We ran DFT (r2SCAN) on Nb_Ta (site 1 of 2) in Ta3PbS6 (P6_3/mcm, No. 193) (1 out of 12) and found that its unit cell dimension a is 5.809 Å, its cell length c is 14.94 Å, its average distance from the impurity site to the 6 nearest atoms is 2.505 Å and its relative variation of the volume per atom is 0.027 %. We ran DFT (r2SCAN) on Mg3In (P6_3/mmc, No. 194) and found that its unit cell dimension a is 6.264 Å and its cell length c is 5.234 Å. We ran DFT (r2SCAN) on SrRhNiGa2 (I-4m2) and found that its unit cell dimension a is 4.157 Å and its cell length c is 10.79 Å. We ran DFT (r2SCAN) on BaTa5O8 (P4/m, No. 83) and found that its unit cell dimension a is 6.612 Å and its cell length c is 4.107 Å. When Sr2PdIn2Sn4 (I4/mmm) is calculated with DFT (r2SCAN), the unit cell dimension a is 7.075 Å and the cell length c is 9.831 Å. We ran DFT (r2SCAN) on CaAu2SiS4 (I222, No. 23) and found that its unit cell dimension a is 6.201 Å, its lattice parameter b is 6.911 Å, its cell length c is 8.745 Å, its density is 5.231 g/cm^3, its avg. NN distance rNN is 2.276 Å and its average nearest-neighbor distance around Au (CN = 2) is 2.326 Å. When Li2NbO3 (C2/m, No. 12) is calculated with hybrid DFT (HSE06), the unit cell dimension a is 5.207 Å, the lattice parameter b is 8.790 Å and the cell length c is 5.234 Å. When In_Sn (6-fold site) in LaRuSn3 (I4mm, No. 107) (1 out of 15) is calculated with DFT (r2SCAN), the unit cell dimension a is 4.761 Å, the cell length c is 11.11 Å, the average distance from the impurity site to the 2 nearest atoms is 2.638 Å and the relative variation of the volume per atom is 0.088 %. We ran DFT (r2SCAN) on Sc5Bi4Te (I4/mmm, No. 139) and found that its unit cell dimension a is 4.235 Å, its cell length c is 29.95 Å, its density is 7.346 g/cm^3, its avg. NN distance rNN is 2.986 Å and its average nearest-neighbor distance around Bi (CN = 6) is 2.995 Å. We ran hybrid DFT (HSE06) on Nb_Sr (10-fold site) in Sr3V2O8 (R-3m, No. 166) (1 out of 6) and found that its unit cell dimension a is 5.636 Å, its cell length c is 19.50 Å, its average distance from the impurity site to the 10 nearest atoms is 2.681 Å and its relative variation of the volume per atom is -2.563 %. We ran DFT (r2SCAN) on Al_Ga in Nb2GaC MAX phase (P6_3/mmc, No. 194) (1 out of 8) and found that its unit cell dimension a is 3.131 Å, its cell length c is 13.62 Å, its average distance from the impurity site to the 12 nearest atoms is 2.986 Å and its relative variation of the volume per atom is 0.051 %. We ran DFT (r2SCAN) on Fe_Co in CoCrP2 (P2_1/m, No. 11) (doped with 12.5% iron) and found that its unit cell dimension a is 5.171 Å, its lattice parameter b is 3.102 Å, its cell length c is 5.796 Å, its average distance from the impurity site to the 6 nearest atoms is 2.288 Å and its relative variation of the volume per atom is -0.076 %. We ran r2SCAN+D3(BJ) on ordered Hf0.5Ti0.5S2 (P2_1/m, No. 11) and found that its unit cell dimension a is 8.378 Å, its lattice parameter b is 3.529 Å and its cell length c is 8.443 Å. We ran DFT (r2SCAN) on Y4ZnN3 (P63/mmc) and found that its unit cell dimension a is 3.477 Å and its cell length c is 26.28 Å. When As substituting for N in MoN2 (P-6m2) (1 in 36) is calculated with DFT (r2SCAN), the unit cell dimension a is 2.926 Å, the cell length c is 3.918 Å, the d_avg (doped site to nearest atom) is 1.686 Å and the relative variation of the volume per atom is 2.503 %. When In6P2As3Sb (Pmm2, No. 25) is calculated with DFT (r2SCAN), the unit cell dimension a is 4.317 Å, the lattice parameter b is 13.01 Å and the cell length c is 6.110 Å. When ordered Zr0.75Ti0.25O2 (P-43m, No. 215) is calculated with DFT (r2SCAN), the unit cell dimension a is 5.078 Å. When In_Bi in dreyerite (BiVO4) (1 out of 8) is calculated with hybrid DFT (HSE06), the unit cell dimension a is 7.239 Å, the cell length c is 6.409 Å, the average distance from the impurity site to the 8 nearest atoms is 2.361 Å and the relative variation of the volume per atom is -1.939 %. We ran hybrid DFT (HSE06) on HgP2 (P43212) and found that its unit cell dimension a is 5.291 Å, its cell length c is 19.73 Å, its density is 6.315 g/cm^3, its avg. NN distance rNN is 2.286 Å and its minimum nearest-neighbour distance is 2.172 Å. When Ag substituting for Hg in HgZn2S3 (P21) (1 in 4) is calculated with DFT (r2SCAN), the unit cell dimension a is 3.851 Å, the lattice parameter b is 6.401 Å, the cell length c is 10.53 Å, the average distance from the impurity site to the 4 nearest atoms is 2.490 Å and the relative variation of the volume per atom is -1.110 %. We ran DFT (r2SCAN) on Mo2Mn3Co (R-3m, No. 166) and found that its unit cell dimension a is 4.605 Å, its cell length c is 11.77 Å, its density is 9.576 g/cm^3, its avg. NN distance rNN is 2.448 Å and its average nearest-neighbor distance around Mn (CN = 6) is 2.325 Å. We ran hybrid DFT (HSE06) on S substituting for O (site 2 of 6) in Ca4LaB3O10 (Cm) (5% S) and found that its unit cell dimension a is 8.436 Å, its lattice parameter b is 15.83 Å, its cell length c is 3.686 Å, its d_avg (doped site to nearest atom) is 1.839 Å and its relative variation of the volume per atom is 3.665 %. When Mg3Y3RhCuZn (P3) is calculated with DFT (r2SCAN), the unit cell dimension a is 7.578 Å and the cell length c is 3.906 Å. When Sb_Cr in Cr2B (I4/mcm, No. 140) (1 out of 16) is calculated with DFT (r2SCAN), the unit cell dimension a is 5.181 Å, the cell length c is 4.282 Å, the average distance from the impurity site to the 15 nearest atoms is 2.622 Å and the relative variation of the volume per atom is 3.735 %. We ran DFT (PBEsol) on Gd substituting for Cd in ilmenite CdSnO3 (R-3) (1 in 8) and found that its unit cell dimension a is 5.508 Å, its cell length c is 15.07 Å, its average distance from the impurity site to the 6 nearest atoms is 2.317 Å and its relative variation of the volume per atom is 1.710 %. When LaIr3Zn2 (P6/mmm) is calculated with DFT (r2SCAN), the unit cell dimension a is 5.480 Å and the cell length c is 4.013 Å. When Pd2Au3AgIn3 (P-62m, No. 189) is calculated with DFT (r2SCAN), the unit cell dimension a is 7.909 Å and the cell length c is 3.009 Å. When Ti_Nb in β-Nb2C (P-31m, No. 162) (1 out of 18) is calculated with DFT (r2SCAN), the unit cell dimension a is 5.420 Å, the cell length c is 4.947 Å, the average distance from the impurity site to the 3 nearest atoms is 2.161 Å and the relative variation of the volume per atom is -0.373 %. When Zr2AuAg (P4mm, No. 99) is calculated with DFT (r2SCAN), the unit cell dimension a is 3.512 Å, the cell length c is 6.466 Å, the density is 10.15 g/cm^3, the avg. NN distance rNN is 2.903 Å and the minimum nearest-neighbour distance is 2.885 Å. We ran DFT (r2SCAN) on Cd3Zn3S4Se2 (P-4m2) and found that its unit cell dimension a is 4.021 Å and its cell length c is 17.36 Å. We ran DFT (PBEsol) on BaAl2Sn2 (I4/mmm, No. 139) and found that its unit cell dimension a is 4.669 Å, its cell length c is 12.35 Å, its density is 5.287 g/cm^3, its avg. NN distance rNN is 2.960 Å and its minimum nearest-neighbour distance is 2.786 Å. When Pd_Ni (site 1 of 2) in CaNi4O8 (R-3m, No. 166) (1 out of 8) is calculated with DFT (PBEsol), the unit cell dimension a is 5.733 Å, the cell length c is 16.45 Å, the average distance from the impurity site to the 6 nearest atoms is 1.978 Å and the relative variation of the volume per atom is 1.842 %.